First-principles data

NiO6RhSr2 (P2_1/c)
functional: r2SCAN+U
electron effective mass: 3.40 m0

Ag3NbF8 (C222)
functional: r2SCAN+rVV10
electron effective mass: 13.00 m0

BaIO6Sc (P312)
functional: r2SCAN
electron effective mass: 0.72 m0

Cl4NaSc (C2/c)
functional: r2SCAN+rVV10
electron effective mass: 4.10 m0

B2O6PbPd (R-3)
functional: r2SCAN
electron effective mass: 2.80 m0

C8H6O4 (P21/c)
functional: r2SCAN+rVV10
electron effective mass: 2.50 m0

BaF6Hf (Cmme)
functional: r2SCAN
electron effective mass: 7.70 m0

C11H13FO4 (C2)
functional: r2SCAN+rVV10
electron effective mass: 6.80 m0

Cl6KPbTb (P-31c)
functional: r2SCAN+rVV10
electron effective mass: 2.90 m0

Be2K2O11Si3Zn2 (Imma)
functional: r2SCAN
electron effective mass: 0.55 m0

CuF4Na (Cmc2_1)
functional: r2SCAN
electron effective mass: 3.50 m0

In2MgO6V (P1)
functional: r2SCAN+U
electron effective mass: 2.40 m0

Bi2O7Sr2 (Imma)
functional: r2SCAN
electron effective mass: 0.31 m0

B2BiF10H (P2_1/m)
functional: r2SCAN+rVV10
electron effective mass: 3.20 m0

DyN4Sm2Y (P2/m)
functional: r2SCAN
electron effective mass: 0.17 m0

Cs2F12Hg3Rb (C2)
functional: r2SCAN
electron effective mass: 4.50 m0

CaCl2Cu2O4Sr2 (I4/mmm)
functional: r2SCAN
electron effective mass: 0.99 m0

BiSe6Tb2Tl3 (C2/m)
functional: r2SCAN+rVV10
electron effective mass: 0.26 m0

Ge2InNbO8 (I-4m2)
functional: r2SCAN
electron effective mass: 1.80 m0

AmO8P2Sr2 (R-3m)
functional: r2SCAN
electron effective mass: 0.44 m0

CaCuLi3N2 (Imma)
functional: r2SCAN
electron effective mass: 0.29 m0

Cl2Cs2EuI2 (I4/mmm)
functional: r2SCAN+rVV10
electron effective mass: 0.66 m0

WO(PO4) (Pna21)
functional: r2SCAN+U
electron effective mass: 1.10 m0

ferroelectric RDP (H2O4PRb)
functional: r2SCAN
electron effective mass: 0.51 m0